amorphous In-Ga-Zn-O (In:Ga:Zn = 1:1:4), Zn atom (bonded to 4 O; 2.97 Å from the defect) at interstitial H (charge +1; as a hydroxyl; nearest metals Zn at 2.4 Å, Ga at 2.4 Å, Zn at 2.6 Å, In at 2.7 Å and Ga at 2.8 Å) by DFT (r2SCAN) (remark: not checked against measurements; a learned potential made the glass; includes a lasting rearrangement of the glass; without the cell's charged background, about 0.2 eV higher per unit of positive charge; with the core hole its sign may differ) -> initial-state ΔBE(Zn 1s) vs. the Zn mean in the defect-free film 0.05 eV, initial-state Zn 1s core-level binding energy shift relative to the same atom in the defect-free structure 0.20 eV
a-InZnO (In:Zn = 1:3), Zn atom (bonded to 4 O; 2.36 Å from the defect) at interstitial H (charge +1; as a hydroxyl; nearest metals Zn at 2.4 Å, Zn at 2.5 Å, In at 2.6 Å, In at 2.9 Å and Zn at 2.9 Å) by DFT (r2SCAN) (remark: not checked against measurements; a learned potential made the glass; includes a lasting rearrangement of the glass; without the cell's charged background, about 0.2 eV higher per unit of positive charge; with the core hole its sign may differ) -> initial-state ΔBE(Zn 1s) vs. the Zn mean in the defect-free film 0.01 eV, initial-state Zn 1s core-level binding energy shift relative to the same atom in the defect-free structure 0.21 eV